DFT results

theta-Al2O3, (H_i–V_Al) defect complex, charge -1, spin 1/2, on the Al site with 4 O at a mean 1.77 Å, about Cs symmetry, nucleus: Al with 6 O at 1.85 to 2.04 Å, 1.89 Å from the atom with the most spin, mean of 2 alike; DD-PBE0 on HSE06 geometries; quadrupole coupling eQVzz/h of ²⁷Al 3.47 MHz; net spin on the atom (in its Voronoi cell) -0.005 electrons
2H-AlN, (Zr_Al–Mg_Al) defect complex, charge -1, spin 1/2, about Cs symmetry, nucleus: Al with 4 N at 1.84 to 1.90 Å, 3.25 Å from the atom with the most spin, mean of 2 alike; PBEsol on HSE06 geometries; quadrupole coupling eQVzz/h of ²⁷Al 2.78 MHz; net spin on the atom (in its Voronoi cell) 0.009 electrons